DFT results

At the BLYP level, CaNaRbH$_4$ (I4mm) shows a volume per atom of 19.7 Å³ per atom.
At the DFT (r2SCAN) level, InZnBa (C2/m) shows a volume per atom of 29.3 Å³ per atom.
At the optB88-vdW level, MgGeTe$_2$ (R$\bar{3}$m) shows a volume per atom of 28.0 Å³ per atom.
At the HSEsol+SOC level, Ga$_4$BAs$_3$Sb$_2$ (Cm) shows a volume per atom of 22.3 Å³ per atom.
According to hybrid DFT (HSE06), HfZrCS (P-6m2) has a volume per atom of 15.0 Å³ per atom.
According to DFT (r2SCAN), Al$_3$MoTi$_2$ (Cmmm) has a volume per atom of 15.6 Å³ per atom.
At the DFT-PBEsol level, Cs2TaOBr3Cl2 (Fmm2) shows a volume per atom of 31.8 Å³ per atom.
At the DFT (LDA) level, NiPdZn2As2 (P-4m2) shows a volume per atom of 15.5 Å³ per atom.